Computed values

We ran a mean-field microkinetic model on RPBE//rev-vdW-DF2 (worse than guessing on published processes) on Ni thermal ALD on Ni(111) with NiCl₂ as the precursor and H₂O as the co-reactant (doses: 10 Pa for 2 s then 100 Pa for 10 s, with 5 s purges) (remark: this model missed its lab check; growth may be false or begin too cold, as the functionals may put it too far downhill; no growth of Ni) and found that its net Ni gain per ALD cycle at a substrate temperature of 100 °C is 0.00 atoms/nm², its net Ni gain per ALD cycle at a substrate temperature of 200 °C is 0.00 atoms/nm², its net Ni gain per ALD cycle at a substrate temperature of 300 °C is 0.0076 atoms/nm² and its net Ni gain per ALD cycle at a substrate temperature of 400 °C is 0.00 atoms/nm².